At the HISS level, LaPdGaAl (space group R3m) shows a calculated band gap of 0.0 eV.
According to r2SCAN meta-GGA, In4SnO8 (space group C2/m) (-1.6% uniaxial strain along [001]) has a lattice constant a of 13.31 Å, a lattice constant b of 3.347 Å, a lattice constant c of 10.18 Å, a density of 6.261 g/cm³, a mean distance to the nearest neighbour of 2.049 Å and a shortest distance from Sn to its first shell of neighbours of 2.007 Å.
At the rSCAN level, BiCaHMg (space group P4/nmm) shows a volume of 22 Å³ per atom.
At the DFT (PBEsol) level, lithium thioantimonate (space group P-43m) (+0.5% biaxial strain in the (001) plane) shows a volume of 21 Å³ per atom.
According to HSE06 hybrid DFT, IrNiW2 (space group Pmm2) (+1.5% uniaxial strain along [100]) has a volume of 14 Å³ per atom.
At the r2SCAN meta-GGA level, TiRuRhGe (space group F-43m) shows a lowest optical phonon at the zone centre (negative if imaginary) of 96.30 cm⁻¹.
According to vdW-DF2, spinel magnesium orthogermanate (+1.5% uniaxial strain along [001]) has a lowest optical phonon at the zone centre (negative if imaginary) of 195.0 cm⁻¹.
At the PET-OMAD-S (machine-learned potential) level, atokite (Pd3Sn) (+1.5% biaxial strain in the (111) plane, other dimensions held) (remark: without LO-TO splitting) shows a top optical phonon of 190 cm⁻¹.
According to DFT (PBEsol), ZrTa3Si2 (space group Fmm2) has a density of states within about 0.2 eV of the Fermi level of 0.586 states/eV per atom, a shear modulus (Hill average) of 126.2 GPa, a Young's modulus (Hill average) of 313.1 GPa, a resistivity times mean free path, ρλ (mean over directions) of 13.61 10⁻¹⁶ Ω m², a Poisson's ratio (Hill average) of 0.240 and a longitudinal speed of sound in a polycrystal of 5.638 km/s.
According to MACE-MPA-0 (machine-learned potential), dicobalt boride (space group I4/mcm) (+0.8% biaxial strain in the (001) plane) has a lowest optical phonon at the zone centre (negative if imaginary) of 149.7 cm⁻¹.
According to r2SCAN meta-GGA, ordered In0.5Al0.5P0.5As0.5 (space group P3m1) (at 1 GPa) has a lattice constant a of 4.066 Å, a lattice constant c of 6.685 Å, a density of 4.298 g/cm³, a mean distance to the nearest neighbour of 2.427 Å, a shortest distance from Al to its first shell of neighbours of 2.358 Å and a longest distance from Al to its first shell of neighbours of 2.474 Å.
At the HSE06 hybrid DFT level, Al3CuRu2 (space group P4/mmm) shows a calculated band gap of 0.0 eV.
When LiNbO3 (R3c) at ambient pressure is measured, the optical gap is 3.7 eV (298 K). According to mBJ, trigonal lithium niobate (at 3 GPa) has a calculated band gap of 4.3 eV.
At the PET-OMat-S (machine-learned potential) level, GaMgYZn2 (space group I-4m2) shows an elastic constant C11 of 64.90 GPa, an elastic constant C12 of 72.68 GPa, an elastic constant C13 of 50.62 GPa, an elastic constant C33 of 99.36 GPa and an elastic constant C44 of 40.11 GPa.
At the r2SCAN meta-GGA level, B2NbW2 (space group P4/mbm) shows a resistivity from phonons at 300 K (in the basal plane) of 25.59 μΩ cm, a resistivity from phonons at 300 K (along c) of 42.27 μΩ cm, an electron-phonon coupling constant λ of 0.799 and an electrons' mean free path at 300 K of 3.867 nm.
At the HSE06 hybrid DFT level, NNbO2Sr (space group I4cm) (+1% uniaxial strain along [110]) shows a volume of 13 Å³ per atom.
According to PET-OMAD-S (machine-learned potential), Hf2Ti2CN (space group Cmmm) has a lowest optical phonon at the zone centre (negative if imaginary) of 129.4 cm⁻¹.
According to DFT-LDA, AgAu4In (space group C2/m) (-0.8% uniaxial strain along [001]) has a volume of 17 Å³ per atom.
According to r2SCAN0, BeGeTe4Zn (space group I-4) has a volume of 28 Å³ per atom.
According to r2SCAN meta-GGA, CaMn2NP (space group Cmcm) has a density of states within about 0.4 eV of the Fermi level of 0.578 states/eV per atom, a spin polarisation near the Fermi level of 22.43 % and a largest spin moment on one atom of 2.476 μB.
At the DFT (PBEsol) level, Ta3VPt4Al4 (space group P-43m) shows a volume of 18 Å³ per atom.
According to PBEsol+U+D3, AgLuO2 (space group P63/mmc) has a volume of 15 Å³ per atom.
According to r2SCAN-L, TiW3CN3 (space group Pmm2) has a density of states within about 0.2 eV of the Fermi level of 0.294 states/eV per atom.
According to DFT (PBEsol), AsNb5Sb5Ta (space group Imm2) has a density of states within about 0.4 eV of the Fermi level of 0.349 states/eV per atom.